First-principles data

bare monoclinic HfO2(-111), reaction Hf(NEtMe)4 → Hf(NEtMe)3* + NEtMe* (dissociative adsorption), 1.31 nm² cell by ωB97M-V//r2SCAN+rVV10 (remark: r2SCAN+rVV10 missed its lab check on barriers; a higher saddle may lie on the way; a lower path may exist; a more strongly bound state lies off this path; crowded by its periodic images; the saddle covers only a later part of the step) → activation energy with respect to the adsorbed reactant 0.74 eV, overall reaction barrier, maximum energy rise from any state to a subsequent state 0.74 eV
amorphous SiO2 with 4.1 OH per nm², etch step (*O)3SiF + FNO(g) → (*O)2SiF2 + *ONO (FNO breaking the Si-O back bond), at the Si that starts bonded to F at 1.58, O at 1.60, O at 1.61 and O at 1.63 Å, whose 1.60 Å bond breaks, 1.45 nm² cell by HSE06-D3(BJ)//r2SCAN+rVV10 with a CCSD(T) cluster correction (remark: r2SCAN+rVV10 missed its lab check on barriers; a lower path may exist; one patch of a glass that a learned potential made; one site of one small amorphous model; the reference surface relaxed to a lower form; the surface is metastable, as it has a lower form) → reaction barrier measured from the adsorbed initial state 0.56 eV, ΔE_TS vs. isolated reactants 0.16 eV, reverse activation barrier 0.11 eV, effective barrier (largest energy rise from an earlier to a later state along the pathway) 0.56 eV
otherwise Cl-terminated Si(001)-(2×1), reaction Si4H10(g) → Si2H5* + Si2H5* (dissociative adsorption) at the two atoms of one dimer (bare Si and bare Si), 2.36 nm² simulation cell by HSE06-D3(BJ)//r2SCAN+rVV10 with a ωB97M-V cluster correction (remark: r2SCAN+rVV10 missed its lab check on barriers; a lower path may exist) → activation energy with respect to the adsorbed reactant 0.91 eV, energy of the transition state above the separated reactants -0.14 eV, barrier for the reverse reaction 2.73 eV, overall reaction barrier, maximum energy rise from any state to a subsequent state 0.91 eV
LaF3(0001), ligand transfer F* + Al(CH3)3 → CH3* + AlF(CH3)2, which hands CH3 to a top La atom (originally bonded to 9 F), 1.33 nm² cell by HSE06-D3(BJ)//r2SCAN+rVV10 (remark: r2SCAN+rVV10 missed its lab check on barriers; a higher saddle may lie on the way; a lower path may exist) → reaction barrier with respect to the adsorbed reactant 1.64 eV, ΔE_TS (relative to the separated reactants) 0.04 eV, E_TS − E_products(ads) 0.44 eV
hydroxyl-covered α-Al2O3(0001) surface bearing 15.3 bridging OH groups nm⁻², reaction O-H* + O-BCl2* → (O)2BCl* + HCl (later ligand exchange; following O-H* + BCl3 → O-BCl2* + HCl; the grafted B is bonded to one O of the surface), 1.37 nm² simulation cell by r2SCAN+rVV10 (remark: this method missed its lab check on barriers) → activation energy 0.47 eV, barrier for the back reaction of the adsorbed products 0.87 eV, energetic span of the reaction path, desorption included (largest rise from any state to a later one) 0.63 eV
β-Si3N4(0001) terminated with 6.0 NH2 and 6.0 NH groups per nm², reaction N-SiH2I* + NH2 → N-SiHI* + NH3 (hydrogen abstraction by a radical; following N-H* + SiH2I2 → N-SiH2I* + HI; the grafted Si is bonded to one NH of the surface), computational cell spanning 1.50 nm^2 by RPBE//r2SCAN+rVV10 (remark: not checked against measurements) → ΔE‡ relative to the adsorbed reactants 0.02 eV, ΔE_TS (vs. separated reactants) -0.01 eV, transition-state energy relative to the adsorbed products 1.06 eV, overall barrier for reaction and desorption, taken as the largest uphill energy difference from any earlier to any later state 0.02 eV
Ru(0001) (clean surface), reaction HfCpCl3 → C5H4Cl3Hf* + H* (by C-H scission; HfCpCl3 = trichloro(cyclopentadienyl)hafnium), 1.01 nm² periodic slab model by r2SCAN+rVV10 (remark: this method missed its lab check on barriers; the adsorbed molecule has a nearly broken bond) → energy barrier with respect to the adsorbed state 1.04 eV
otherwise H-terminated Si(001)-(2×1), reaction SbH3(g) → SbH2* + H* (dissociative adsorption; SbH2 goes to the Ge atom and H to the Si atom) at the two atoms of one dimer (bare Si and bare Ge), 2.36 nm² simulation cell by rev-vdW-DF2//r2SCAN+rVV10 (remark: r2SCAN+rVV10 missed its lab check on barriers) → activation energy with respect to the adsorbed reactant 0.28 eV, energy of the transition state above the separated reactants -0.45 eV, barrier for the reverse reaction 1.81 eV
otherwise H-covered 4H-SiC(0001), reaction NH2* → NH* + H* (decomposition of an adsorbed fragment; the group's H moves to a surface Si atom that is two bonds from its site) at two neighbouring top atoms (Si-NH2 and bare Si), 0.98 nm² cell by HSE06-D3(BJ)//r2SCAN+rVV10 (remark: r2SCAN+rVV10 missed its lab check on barriers) → activation energy 1.82 eV, barrier for the reverse reaction 0.74 eV
Ge(111):Cl (1 Cl per top Ge), etch step (*Ge)3GeCl + MeOH(g) → (*Ge)3Ge(OCH3) + HCl(g) (MeOH replacing Cl), lateral cell size: 1.25 nm² by HSE06-D3(BJ)//r2SCAN+rVV10 with a CCSD(T) cluster correction (remark: r2SCAN+rVV10 missed its lab check on barriers) → reaction barrier measured from the adsorbed initial state 1.28 eV, ΔE_TS vs. isolated reactants 1.09 eV, transition-state energy relative to the adsorbed products 0.87 eV, overall reaction barrier, taken as the greatest climb from any state to a later one on the energy profile including desorption 1.28 eV
bare TiN(100) surface, reaction Ru(EtCp)2 → C14H17Ru* + H* (by C-H scission, on the surface's metal atoms; Ru(EtCp)2 = bis(ethylcyclopentadienyl)ruthenium), 1.16 nm² periodic slab model by rev-vdW-DF2//r2SCAN+rVV10 (remark: r2SCAN+rVV10 missed its lab check on barriers; crowded by its periodic images; its electronic state is in doubt) → energy barrier with respect to the adsorbed state 1.35 eV
amorphous Si40C44H60 (SiC:H, [H] = 42 at.%), reaction Si-C + H2 → Si-H + H-C of one molecule with one Si-C bond, at the bond with the lowest TS energy found by PBE0-D3(BJ) on r2SCAN+rVV10 geometries (remark: barely checked against measurements; the glass is a bond-switching model; probably about 0.2 eV too low, to judge by coupled cluster on molecules) → E_a (from the molecule's lowest state next to the bond) 1.20 eV
bare anatase TiO2 (101) slab, etch step HCl(g) → Cl (on 1 Ti) + H (on 1 O) (HCl splitting its H-Cl bond, starting over Ti and O), in-plane supercell area: 1.16 nm2 by rev-vdW-DF2//r2SCAN+rVV10 (remark: not checked against measurements) → reaction barrier with respect to the adsorbed reactant 0.03 eV, ΔE_TS (relative to the separated reactants) -0.46 eV, reverse activation barrier, E_a,rev 0.43 eV
bare Cu(111), reaction C2H5S* → C2H4 + SH* at a full inhibitor layer of ethanethiol (bound by EtSH → C2H5S* + ½ H2; 6.1 per nm²), 1.48 nm² cell by rev-vdW-DF2//r2SCAN+rVV10 (remark: r2SCAN+rVV10 missed its lab check on layers' densities and losses) → activation barrier 1.64 eV, E_rxn, adsorbed final state 1.01 eV, E_rxn, separated final state 1.25 eV, ΔE_des (gaseous product) 0.23 eV
Cu2O(100) model of the Cu native oxide, with 5.6 bridging OH sites per nm², reaction Ru(cymene)(chd) → C16H21Ru* + H* (by C-H scission; Ru(cymene)(chd) = (1,3-cyclohexadiene)(p-cymene)ruthenium), 1.43 nm² periodic slab model by HSE06-D3(BJ)//r2SCAN+rVV10 (remark: r2SCAN+rVV10 missed its lab check on barriers; a lower path may exist; crowded by its periodic images) → energy barrier with respect to the adsorbed state 1.73 eV
bare W(110), reaction C6H6N* + NH3 → aniline + NH2* at a full inhibitor layer of aniline (bound by aniline → C6H6N* + ½ H2; 2.0 per nm²), 1.48 nm² cell by RPBE//r2SCAN+rVV10 (remark: r2SCAN+rVV10 missed its lab check on layers' densities and losses; a higher saddle may lie on the way; the reference surface relaxed to a lower form) → energy barrier with respect to the adsorbed state 0.82 eV, saddle-point energy relative to the isolated reactants 0.74 eV
bare bixbyite In2O3(111) slab, etch step CH3Cl(g) → CH3 (on 1 O) + Cl (on 2 In) (CH3Cl breaking its C-Cl bond), lateral cell size: 1.78 nm² by HSE06-D3(BJ)//r2SCAN+rVV10 (remark: not checked against measurements) → reaction barrier measured from the adsorbed initial state 1.74 eV, ΔE_TS vs. isolated reactants 0.94 eV, reverse activation barrier 2.88 eV